Ga vacancy with added 3 H near the interface of Si3N4 on the polar faces of Al0.25Ga0.75N, 3.2 Å from interface 1 on the Al0.25Ga0.75N side, metal-face Al0.25Ga0.75N(0001) in contact with Si3N4; HISS (remark: one site in one model; the defect moves or rebonds away from this site; not checked against measurements); binding energy w.r.t. 3 gas-phase H atoms (positive when bound), Fermi level at the valence band edge of Al0.25Ga0.75N 11.10 eV
missing In atom with 3 H atoms added, near the boundary of amorphous HfO2 on amorphous In2O3, d_int = 3.0 Å (in a-In2O3, from interface #1); DFT-HSE06 (remark: one site in one model; includes a wider rearrangement of the stack; not checked against measurements); −ΔE for the capture of 3 free H atoms, with q = +3 before and after capture 13.09 eV; −ΔE for the capture of 3 free H atoms, with q = +1 before and after capture 12.13 eV; −ΔE for the capture of 3 free H atoms, with q = 0 before and after capture 13.02 eV; −ΔE for the capture of 3 free H atoms, EF at the CBM of a-In2O3 12.39 eV